First-principles data

Crystal	System	Theory	Remark	Result
non-crystalline In–Ga–Zn oxide with [In]:[Ga]:[Zn] = 5:1:3	metal with a share of the trapped electrons at an O vacancy (charge 0)	r2SCAN ΔSCF	not checked against measurements; a learned potential made the glass	Ga 2p core-level shift (CLS) averaged over 5 Ga sites and referenced to the mean Ga binding energy in the defect-free film -0.35 eV; min. ΔBE(Ga 2p) (5 Ga sites, vs. mean Ga BE of the defect-free film) -0.78 eV; maximum ΔEB(Ga 2p) over 5 Ga-occupied sites, referenced to the mean for Ga in the defect-free film 0.00 eV; intersite spread in the chemical shift of the Ga 2p photoelectron binding energy (1σ, restricted to the 5 sites where that atom is Ga) 0.35 eV
aqueous cleavage of the Si-O bond of Si(OSi(OH)3)2(OH)-OSi(OH)3 (a cluster model of SiO2) by water (helped by H3PO4)	explicit solvation by 3 further H2O, 1 mol dm⁻³ etchant, associative mechanism as an alternative to the lowest route found	ωB97M-V/C-PCM//B3LYP-D4	this method missed its lab check	activation free energy at 25 °C (largest rise from the reactants or any earlier minimum) 91.3 kJ mol⁻¹